First-principles data

Au2PbO4 [I41/a] was studied in PBEsol, where its cell volume per atom equals 14 Å³/atom.

Within revTPSS, a two-dimensional structure of PtSSe (remark: doubtful) is found to have an ionization energy of 5.7 eV.

ScAgF4 [R-3m] was studied in SevenNet-l3i5 (machine-learned potential), where its G_Hill equals 14.46 GPa, its Young's modulus E in the Hill approximation equals 40.65 GPa, its c11 equals 107.5 GPa, its c12 equals 72.63 GPa, its c13 equals 50.37 GPa and its c33 equals 92.17 GPa.

Within PET-OMat-S (machine-learned potential), EuGeP2 [P3m1] is found to have an E_form of -0.3 eV/atom.

Within rev-vdW-DF2, H [Cmmm] (remark: doubtful) is found to have a cell length a of 3.415 Å, a b-axis lattice constant of 5.295 Å and a unit-cell parameter c of 3.110 Å.

Within PBE+D3(BJ), Sc2Sb2SeTe5 [Cm] is found to have an E_form of -0.7 eV/atom.

Within HSE06, a two-dimensional structure of InSb3Te6 (remark: doubtful) is found to have an ionization energy of 5.3 eV.

In experiments on unstrained FeB (FeB type, Pnma), the saturation moment per atom is 0.56 μB (bulk magnetic measurements). Within PBEsol, FeB [Pnma] (+0.5% uniaxial strain along [001]) is found to have a total magnetic moment per atom of 0.6 μB/atom.

TiInCN [P4/mmm] was studied in SevenNet-0 (machine-learned potential) (remark: doubtful: it relaxed to a cell whose proportions differ from the given one's by over 8%), where its B0 equals 211 GPa.

ordered Sn0.5Ge0.5O2 [Cmmm] was studied in PET-OMat-S (machine-learned potential), where its cell volume per atom equals 11 Å³/atom.

Within SevenNet-0 (machine-learned potential), Fe4NiZnO8 [R3m] is found to have a cell volume per atom of 11 Å³/atom.

Within PBE+D3(BJ), klockmannite CuSe [P63/mmc] is found to have a DOS near EF (about ±0.4 eV) of 0.338 states/eV per atom.